Calculated properties

Crystal; Space group; Case; Method; Remark; ¹⁷O Fermi contact term [MHz]; Anisotropic part b of the ¹⁷O hyperfine interaction (A∥ = a_iso + 2b) [MHz]
monoclinic HfO2; P21/c; C on O's site next to W on Hf's site, charge +1, spin 1/2, on the O site with 4 Hf at a mean 2.20 Å, about C1 symmetry, nucleus: O with 3 Hf at 2.03 to 2.14 Å, 2.9 Å from the atom with the most spin; r²SCAN on HSE06 geometries; "this charge is never the stable one; in a test radical the isotropic part was over 25% off the all-electron value"; -8.25; -3.74